Computed values

Rb2H7P3O9 [P-1, no. 2] by r²SCAN -> calculated bandgap energy 7.0 eV
Sr2Au4Ga3Sn [P-4m2, no. 115] by r²SCAN -> real part of the dielectric function at 633 nm -12, imaginary relative permittivity (2nk) at 633 nm 17